Simulation summary

amorphous InGaZnO₄ (a-InGaZnO₄), O atom (bonded to 1 In, 1 Ga and 2 Zn; 2.59 Å from the defect) at an O vacancy holding two H (charge 0; as two H on metals; the missing O was bonded to 2 In, 1 Ga and 1 Zn; nearest metals In at 2.1 Å, Zn at 2.2 Å, Ga at 2.3 Å, In at 2.6 Å and Zn at 3.0 Å) by HSE06 on r2SCAN geometries (remark: such values missed their lab check; a learned potential made the glass) → ¹⁷O quadrupolar coupling constant C_Q -2.71 MHz